Crystal; Case; Functional; Remark; Stable charge with the Fermi level at the VBM of monoclinic HfO2 [e]; Stable charge with the Fermi level at the CBM of monoclinic HfO2 [e]
an O vacancy with added 2 H near the interface of monoclinic HfO2(001) on amorphous SiO2; 1.5 Å into the monoclinic HfO2 from interface 1; r2SCAN; "one site in one model; shallow levels aren't counted; the passivant doesn't stay bonded at the defect; includes a wider rearrangement of the stack; its depth differs with its charge"; 4; -1